According to HSE06 hybrid DFT, CsYTa2O7 [Pmc21] has a volume of 15.0 Å³ per atom.